Simulation summary

compound & case & functional & remark & log10 of the net rate per site in s⁻¹ at 150 °C, ignoring competing reactions & log10 of the net rate per site in s⁻¹ at 250 °C, ignoring competing reactions & log10 of the net rate per site in s⁻¹ at 350 °C, ignoring competing reactions & log10 of the net rate per site in s⁻¹ at 450 °C, ignoring competing reactions \\
\hline
a-SiO$_2$ slab with 4.1 surface OH per nm² & reaction O-H* + Ir(MeCp)(chd) → O-Ir(chd)* + MeCpH (Ir(MeCp)(chd) = (1,3-cyclohexadiene)(methylcyclopentadienyl)iridium), 1.45 nm² surface unit cell, gas-phase pressure of 10 Pa & transition-state theory on r²SCAN+rVV10 & this method missed its lab check on sticking probabilities; a lower path may exist; one patch of a glass that a learned potential made; the slab has a lower form & -9.2 & -7.6 & -6.5 & -5.7 \\